harmonic phonons in HSE06 (with PBEsol+U's Born charges) predicts that VMo2O6 (P42/mnm) has a mean phonon frequency by HSE06 of 392 cm⁻¹, a zero-point energy by HSE06 of 72.8 meV per atom, a lowest phonon among the waves that double the cell (negative if imaginary) by HSE06 of 67 cm⁻¹, a top of the phonon spectrum by HSE06 of 873 cm⁻¹, a root-mean-square displacement of O along one axis at 0 K by HSE06 of 0.0531 Å and a mean force constant of O by HSE06 of 228 N/m.
harmonic phonons in HSE06 (as a correction to r2SCAN's) predicts that Zr3SiO8 (I-42m) has a mean phonon frequency by HSE06 of 426.1 cm⁻¹, a zero-point energy by HSE06 of 79.2 meV per atom, a lowest phonon among the waves that double the cell (negative if imaginary) by HSE06 of 18 cm⁻¹ and a highest phonon by HSE06 of 932 cm⁻¹.
harmonic phonons in HSE06 (as a correction to r2SCAN's) gives Sr6YRh(BO3)6 (R-3) a mean phonon frequency by HSE06 of 479 cm⁻¹, a zero-point energy by HSE06 of 89.0 meV per atom, a lowest phonon among the waves that double the cell (negative if imaginary) by HSE06 of 64 cm⁻¹, a top of the phonon spectrum by HSE06 of 1368 cm⁻¹, a root-mean-square displacement of Sr along one axis at 0 K by HSE06 of 0.0411 Å and a mean force constant of Sr by HSE06 of 109.1 N/m.
harmonic phonons in HSE06 (as a correction to r2SCAN's, with PBEsol's Born charges) gives Gd3GaO6 (Cmc21) a mean phonon frequency by HSE06 of 315 cm⁻¹, a zero-point energy by HSE06 of 58.6 meV per atom, a lowest phonon among the waves that double the cell (negative if imaginary) by HSE06 of 54 cm⁻¹, a top of the phonon spectrum by HSE06 of 680 cm⁻¹, a root-mean-square displacement of Ga along one axis at 0 K by HSE06 of 0.0364 Å and a mean force constant of Ga by HSE06 of 366.3 N/m.